Al₃Cu₃Ni [Cm]
functional: DFT-PBEsol
volume per atom: 12.4 Å³/atom

VWO5 [I4mm]
functional: r²SCAN+rVV10
N(E) within ~0.2 eV of E_F: 0.314 states/eV per atom

Ni₈PtPd₃ [C2/m]
functional: DFT-r2SCAN
calculated energy band gap: 0.00 eV

NiCoB₂ [P2₁/m], -1.6% strain applied along the [001] axis
functional: DFT (LDA)
remark: doubtful: the average over energy may be far from the value at the Fermi level itself, and can even change the other way
N(E) within ~0.2 eV of E_F: 0.464 states/eV per atom